First-principles data

Ta2CSb2 (R-3m), sheet, 3 layers by r2SCAN+rVV10 -> calculated band-gap energy 0.00 eV
monoclinic F₈SrY₂ (#5) by r2SCAN+SOC (remark: doubtful: it includes the strain energy of another functional's geometry) -> ΔH_f -4.38 eV per atom
rhombohedral AgIrO₆Pt₂ (#146) by r²SCAN -> mean atomic volume 11.8 Å³/atom
rhombohedral Ni₂O₆SbSc (#146), germanium-for-nickel substitution (Ge_Ni) (site 2 of 2), 1 in 8 by OFR2 -> total spin moment per cell 2 μB, largest atomic spin magnetic moment 1.535 μB
In2Ga2PAs3 (P-4m2), Cd substituting for Ga, 1 in 8 by PET-OMat-S+D3(BJ) (machine-learned potential) -> energy of substitution 0.85 eV
Ga2AlNAs2 (Cm), (010) surface, 5.6 Å film by HISS -> calculated direct band gap 1.751 eV
Ti3VGe4Si4 (C2), neutral H interstitial, 36-atom cell by SOGGA11 -> density of electronic states g(E) within roughly 0.4 eV on either side of the Fermi level 0.358 states/eV per atom
trigonal H₆Li₂O₆Pt (#147) by LDA (remark: doubtful: it includes the strain energy of another functional's geometry) -> ΔH_f -1.44 eV per atom
trigonal C₄HfSiZr₂(11-20) surface (#156), 5.2 Å film by PET-OMat-S (machine-learned potential) -> surface energy γ 1.34 J/m^2
monoclinic Ba₂N₃Nb (#15) by PET-MAD-S 1.6 (machine-learned potential) -> ΔH_f -1.30 eV per atom
tetragonal Bi₂FeO₆ (#136), titanium-for-bismuth substitution (Ti_Bi), 1 in 8 by r²SCAN -> lattice constant a 4.841 Å, lattice parameter c 9.743 Å, ⟨d_NN⟩ (dopant site, 6-fold coordination) 2.010 Å, relative variation of the volume per atom -2.663 %
Cu3Zn (Pm-3m), (111) surface, 8.4 Å film by LDA -> vacuum work function 5.09 eV